Computed values

a (010)-oriented ordered Ge0.5Si0.5O2 surface [No. 7] (15.3 Å thick layer) was studied in GGA-PBEsol, where its surface energy γ equals 1.8 J m-2.